| crystal | method | In-I distance (new bond in the first product) [Å] | In-I Mayer bond order (new bond in the first product) | Hirshfeld charge on the In in the first product [e] | H-F distance (new bond in the second product) [Å] | H-F Mayer bond order (new bond in the second product) |
|---|---|---|---|---|---|---|
| InF2I + HI → InFI2 + HF (gas-phase protonolysis) | ωB97X-D3(BJ) | 2.58 | 1.13 | 0.58 | 0.93 | 0.97 |